First-principles data

According to DFT (r2SCAN), the point defect V_Se (q = 0) in TlDySe2 (thallium dysprosium selenide) (R-3m, no. 166) (remark: 4f moments left out) has a total magnetic moment change ΔM upon vacancy formation of 0.00 μB.
At the DFT (r2SCAN) level, the point defect V_Fe (q = 0) in Fe3Co3Si2 (iron cobalt silicide) (R3m, no. 160) shows a total magnetic moment change ΔM upon vacancy formation of -1.99 μB.
At the DFT (r2SCAN) level, the point defect V_O (q = 0) in GdScO2 (gadolinium scandium oxide) (R-3m, no. 166) shows a total magnetic moment change ΔM upon vacancy formation of 2 μB.
According to r2SCAN+rVV10, a neutral Cu vacancy in stannite Cu2CdSiTe4 (I-42m) has a total magnetic moment change ΔM upon vacancy formation of 0.00 μB.